3C-SiC:OV⁰ (back atoms: Ge, Ge) at ε = (+2, +2, +2)%
functional: VASP (PBE, k-mesh)
no-phonon line energy: 0.8860 eV
electron–phonon coupling strength (Huang–Rhys factor S): 0.999
Stark-shift dipole moment in the z direction: -1.25 D

OV⁰ (Ge+Ge+Ge cap) in 3C-SiC at strain ε = (−2, −2, +1.2)%
functional: VASP (PBE, k-mesh)
no-phonon line energy: 1.236 eV
electron–phonon coupling strength (Huang–Rhys factor S): 1.70
radiative time constant τR: 47.0 ns